DFT results

* TaP (I41md), suspended (112)-oriented film, 0.43 nm in thickness,, 4 atomic planes, top and bottom surfaces differ, upper one terminated by Ta: PBEsol on rescaled r2SCAN geometries (remark: not checked against measurements) energy ΔE above the bulk crystalline phase (T = 0 K) 0.979 eV/atom, (E − E_bulk)/A at 0 K (A the nominal surface area) 2.19 J/m²
* Ag (Fm-3m), Ca on Ag's site at the intrinsic stacking fault on (111): RPBE on rescaled r2SCAN geometries (VASP) (remark: not checked against measurements) ΔE_seg (site adjacent to the fault plane, nearest position, negative = segregation favored) -0.022 eV
* beta-Si3N4 (P63/m), Mg on Si's site next to O on N's site, charge 0, spin 1/2, on the N site with 3 Si at a mean 1.74 Å, about C1 symmetry, nucleus: Mg with 3 N at 1.91 to 2.00 Å and 1 O at 1.96 Å, part of the defect, 2.0 Å from the atom with the most spin: DD-PBE0 on HSE06 geometries (remark: the sign means little, as η is near 1) CQ(²⁵Mg) -9.52 MHz
* C in place of one Ni atom in the top plane of the Ni-terminated δ-Ni2Si(100) surface, axes b < a < c, C relaxes off the site: RPBE on rescaled rev-vdW-DF2 geometries (remark: the same calculation in rev-vdW-DF2 missed its lab check on pure metals; the clean slab may be magnetic) substitution energy E_sub with μ_C = E(CH4) − 2 E(H2) in the gas phase and μ_Ni from FM bulk Ni 3.47 eV
* rutile TiO2 with 2 Al_Ti and 1 V_O per 8-f.u. cell, epitaxial (100) film at a biaxial strain of +2%, most stable of the arrangements tested, P1 structure: DD-PBE0 on r2SCAN+rVV10 geometries (remark: not checked against measurements) computed band gap Eg 3.8 eV
* an isolated pair of neutral Rb atoms, lowest electronic state found, relative to the separate atoms: scalar-relativistic ωB97M-V (remark: not checked against measurements) interatomic potential at 2.2 Å 4.082 eV, interatomic potential at 2.4 Å 2.136 eV, interatomic potential at 2.6 Å 1.082 eV, interatomic potential at 2.8 Å 0.478 eV, interatomic potential at 3 Å 0.101 eV, interatomic potential at 3.25 Å -0.209 eV
* amorphous InGaZnO4 (cooled at 3 K/ps), Ga atom (neighbours O at 1.85, 1.91, 2.00, 2.01 and 2.06 Å; nearest metal In at 3.03 Å; 2.21 Å from the defect) at interstitial H (charge 0; as H on metal; nearest metals Zn at 1.8 Å, Ga at 2.2 Å, Zn at 2.4 Å, Zn at 2.6 Å and Ga at 2.7 Å): HSE06 on r2SCAN geometries (remark: a learned potential made the glass; this form is never the stable one in HSE06) s-like net spin within the atom's PAW radius -0.005 electrons, p spin population ρp inside the atom's PAW sphere -0.006 electrons, d contribution to the atomic spin moment inside the PAW sphere 0.002 electrons
* oxygen interstitial defect in amorphous In-Ga-Zn oxide of metal composition In:Ga:Zn = 1:3:6, at a site where it rests at charge 0 as a peroxide ion, with O bonded to Zn at 1.97 Å, In at 2.19 Å, and O bonded to Ga at 1.86 Å, Zn at 2.13 Å, Zn at 2.23 Å: HSE06 (relaxed in HSE06) (remark: a learned potential made the glass; not checked against measurements, and a related check on crystals missed; one site in one model) (0/−2) defect level above the top of the valence band 1.45 eV
* Ir(111) with one fcc-bound O atom per four top-layer Ir atoms (2×2 periodicity), C atom (bonded to 2 H and 2 C; 2.5 Å above the adsorbate-free surface's top heavy atom) of intact adsorbed Ru(EtCp)2, coverage = 0.98/nm2: r2SCAN ΔSCF on r2SCAN+rVV10 geometries (remark: not checked against measurements; partly dissociated, with a bond stretched by over 18%; the hole is probably overscreened in this small cell) core-level C 1s binding-energy shift (relative to C bonded to 2 H and 2 C in gaseous Ru(EtCp)2, after adding the adsorbate-free surface's work function) 0.01 eV, final-state (screening) part of the C 1s shift (relative to C bonded to 2 H and 2 C in gaseous Ru(EtCp)2, after adding the adsorbate-free surface's work function) -1.47 eV
* anatase TiO2 with 1 Sc for Ti and 1 Sb for Ti in 8 formula units, lowest arrangement found, stress-free, space group Cm: r2SCAN+rVV10 (remark: not checked against measurements) largest O displacement magnitude u_max from ideal positions 0.13 Å
* Rh_Ni in NiAl(110) (Al/Ni-terminated, site depth 2.1 Å): rev-vdW-DF2 height h of Rh above the top atoms of the bare surface -2.14 Å, Δr(Rh) relative to the lattice site 0.01 Å, Rh–Al NN distance 2.52 Å, Rh–Ni NN distance 2.83 Å, net Bader charge of Rh -2.35 e, maximum host-atom displacement Δr_max 0.05 Å
* gas-phase EI fragmentation pathway CF2Cl2 + e⁻ → CFCl2 + F⁺ + 2e⁻: CCSD(T)//ωB97X-D3(BJ) thermodynamic threshold (T = 0 K) 22.23 eV
* surface reaction Mo(NH2)(CO)5(ads) → Mo(CO)5(ads) + NH2(ads) on Mo/N-terminated β-Mo2N(001): rev-vdW-DF2 (remark: this method missed its lab check) energy barrier for the surface reaction from the adsorbed initial state 1.04 eV
* amorphous SiO2 surface with OH at an areal density of 4.1 nm⁻², C atom (in C16H41HfN4; bonded to 2 H, N and C; C-N 1.49 Å, C-C 1.51 Å; one of 3 alike) of reacted Hf(NEt2)4 (turned into C16H41HfN4 (with H from the slab, on O)), coverage = 0.34/nm2: PBEsol ΔSCF on r2SCAN+rVV10 geometries (remark: not checked against measurements; one small patch, and a learned potential made the glass; the surface is metastable, as it has a lower form; other products may be lower) core-level C 1s binding-energy shift (relative to C bonded to 2 H, N and C in gaseous Hf(NEt2)4) 0.83 eV
* reaction chd* → cyclo[CH2CHCHCHCHCH]* + H* on Al-terminated γ-TiAl(110), chd: 1,3-cyclohexadiene: rev-vdW-DF2 d(C–H) at the transition state for the bond being cleaved 1.61 Å, imaginary frequency of the transition state (magnitude, rigid slab) 1130 1/cm, net atomic Bader charges summed over the adsorbate in the transition state -1.03 e, ZPE correction to the forward barrier -0.21 eV
* aniline adsorbed on bare TiN(111), ending in Ti, adsorbed without dissociation, 1.08/nm²: vdW-DF2 (remark: the program warned about an electronic state) shortest adsorbate–surface C–Ti distance 2.11 Å
* free pair of neutral sulfur and yttrium atoms, lowest state found, V(r)/(Z_1Z_2e²/4πε_0r): scalar-relativistic r2SCAN (remark: not checked against measurements) φ(r = 0.5 Å) 0.0669, φ(r = 0.6 Å) 0.0456, φ(r = 0.7 Å) 0.0331, φ(r = 0.8 Å) 0.0247, φ(r = 0.9 Å) 0.0184, φ(r = 1 Å) 0.0133
* reaction BOCH(CH2N(CH3)2)(CH3)* → dmap* + B* on Cu(111), dmap: 1-dimethylamino-2-propoxide: r2SCAN+rVV10//rev-vdW-DF2 (remark: not checked against measurements) reaction energy with each species adsorbed separately 1.74 eV
* clean Ru(0001) surface, C atom (in C4CrO4; bonded to O and Cr; one of 2 alike) of reacted Cr(CO)6 (split into C4CrO4 (on Ru) and 2 × CO (on Ru)), coverage = 0.99/nm2: PBEsol ΔSCF on r2SCAN+rVV10 geometries (remark: its lab check passed, but had no case like this; other products may be lower) C 1s core-level binding energy relative to EF (calibrated against one experimental peak) 285.36 eV
* gaseous AlF3(SMe2): PBE0-D3(BJ) R(Al-F), central atom-ligand 1.662 Å, R(Al-S), central atom-ligand 2.385 Å, intrinsic atomic orbital charge on the central Al 1.54 e, net Bader charge on the Al center 2.55 e
* the reaction SiI2OH* → SiI2* + OH* on Si-terminated Mo3Si(110): optB88-vdW//rev-vdW-DF2 (remark: the same calculation in rev-vdW-DF2 missed its lab check) energy barrier for the surface reaction from the adsorbed initial state 1.03 eV
* gas-phase dissociative electron attachment e⁻ + BCl2(OEt) → BCl2 + OEt⁻: r2SCAN-D4//ωB97X-D3(BJ) (remark: not checked against measurements) thermodynamic threshold (T = 0 K) 3.93 eV
* bare C54-TiSi2(001), surface Ti atom (bonded to H and 7 Si, and to C and Al of the adsorbate; 0.1 Å above the adsorbate-free surface's top heavy atom) beside reacted AlMe2Cl (inserted into a surface bond), coverage 0.64 per nm²: r2SCAN+rVV10 (remark: the thin slab distorts; the surface is metastable, as it has a lower form; other products may be lower) d_Ti-H 2.12 Å, shortest Ti–Si bond 2.60 Å, d_max(Ti–Si) 2.81 Å, length of the Ti-C bond to the adsorbed species 2.39 Å, length of the Ti-Al bond to the adsorbed species 2.91 Å
* ZrB2 (P6/mmm), slip on (11-20) with slip vector [0001], interlayer distance across the slip plane: 1.58 Å: LDA on r2SCAN geometries (remark: not checked against measurements) unstable stacking-fault energy, relaxed only along the normal 3734 mJ/m²
* gaseous Ru(OH)4⁺, doublet, cation of: tetrahydroxoruthenium: ωB97X-D3(BJ) charge on the Ru atom from Hirshfeld population analysis (HPA) 1.00 e, lowest Hirshfeld charge on a single hydroxo ligand -0.03 e, maximum Hirshfeld group charge q(OH) of an individual hydroxo ligand 0.01 e, spin population (Hirshfeld) of the ruthenium atom 0.64, lowest Hirshfeld spin population among the hydroxide ligands -0.01, maximum Hirshfeld spin population on a single hydroxo ligand 0.27
* wurtzite GaN with Be on 12.5% of the cation sites and Ti on 12.5% of the cation sites, stress-free, one quasi-random Ga36Be6Ti6N48 cell: LDA (remark: not checked against measurements) c-axis longitudinal speed of sound under open-circuit conditions 7.78 km s⁻¹
* first intermediate in the aqueous cleavage of the Si-O bond of Si(OH)3-OSi(OH)3 (a cluster model of SiO2) by water (helped by acetic acid), 3 further explicit waters, etchant at 1 mol/L, associative path; at this point: adduct: B3LYP-D4/C-PCM Si–O distance to the leaving group 1.790 Å
* gas-phase dissociative ionization e⁻ + Mo(NtBu)(OH)2 → Mo(NtBu)(OH)⁺ + OH + 2 e⁻: ωB97M-V//ωB97X-D3(BJ) (remark: not checked against measurements; a ground state's spin is unsure) thermodynamic threshold (T = 0 K) 11.25 eV
* H-terminated Si(111) with one H per top-layer Si atom, etch step (*Si)GeBr3 + H(g) → *Si• + GeHBr3(g) (H• breaking the last Ge-Si back bond, from the Ge side), surface unit cell of 1.15 nm²: rev-vdW-DF2//r2SCAN+rVV10 (remark: not checked against measurements; its electronic state is in doubt) energy of the adsorbed products relative to the separated reactants, before desorption -0.91 eV, desorption energy of the product molecule 0.37 eV
* saddle point for the gas-phase In(CH3)3 + BCl3 → In(CH3)2Cl + BCl2CH3 ligand-exchange reaction, on the singlet potential energy surface: ωB97X-D3(BJ) In···C separation in the bond undergoing cleavage 2.23 Å, Mayer bond order of the scissile indium–carbon bond 0.78, B···Cl separation in the bond undergoing cleavage 1.81 Å, Mayer bond order of the scissile boron–chlorine bond 1.09, forming In–Cl bond length 2.73 Å, MBO(In···Cl) for the bond being formed 0.22
* (Zn, Si)-codoped w-GaN with Zn on 8.33% and Si on 8.33% of cation sites, fully relaxed, single Ga40Zn4Si4N48 SQS: r2SCAN+rVV10 (remark: not checked against measurements) c-axis longitudinal speed of sound under open-circuit conditions 8.21 km s⁻¹
* Si0.5Ge0.5(100)-2×1 with 1 ML of H (one on every dimer atom), C atom (in C5H13AlO; bonded to 3 H and C; one of 2 alike) of reacted AlMe2(OiPr) (inserted into a surface Ge-Si bond), coverage = 0.82/nm2: HSE06 ΔSCF on r2SCAN+rVV10 geometries (remark: its lab check passed, but had no case like this; one random arrangement of the alloy; other products may be lower) C 1s core ionization energy (relative to the vacuum level of the surface with no adsorbate, calibrated using one experimental peak) 289.92 eV